InAl3P2As2 (010) (space group #8) (d_slab = 6.0 Å) was studied in PET-MAD-S 1.6 (machine-learned potential), where its surface formation energy equals 0.9 J m-2.
Within PET-OMat-S (machine-learned potential), MnAu3 (100) (space group #139) (d_slab = 4.0 Å) is found to have a surface formation energy of 1.0 J m-2.
Fe5Ir4 (110) (space group #139) (d_slab = 11.0 Å) was studied in r2SCAN meta-GGA, where its surface formation energy equals 2.6 J m-2.
Within r2SCAN+rVV10, LaCoZn (10-10) (space group #189) (d_slab = 6.1 Å) is found to have a surface formation energy of 1.4 J m-2.
RuIr3 (110) (space group #123) (d_slab = 5.7 Å) was studied in DFT-LDA (remark: doubtful: it includes the strain energy of another functional's geometry), where its surface formation energy equals 4.0 J m-2.
MgCdS2 (100) (space group #33) (d_slab = 10.6 Å) was studied in HSE06 hybrid DFT, where its surface formation energy equals 0.5 J m-2.
Within TM, SrPt2GaAl (100) (space group #119) (d_slab = 8.4 Å) (remark: doubtful: it includes the strain energy of another functional's geometry) is found to have a surface formation energy of 1.3 J m-2.
Within r2SCAN meta-GGA, La3Ga2Ge4 (110) (space group #12) (d_slab = 12.0 Å) is found to have a surface formation energy of 0.8 J m-2.